With r2SCAN+rVV10, we obtain for P6/mmm NbAu2(10-11) on Ia-3 In2O3(110) (remark: this method failed a lab check: work of separation) a work of separation per unit area of 2.24 J m⁻². With r2SCAN+rVV10, we obtain for P2/c YTaO4(11-1) on P21/c Ba2TiO4(001) a work of separation per unit area of 0.85 J m⁻², a shortest interatomic distance across the interface of 2.16 Å and an interface dipole potential step ΔV of 1.61 eV.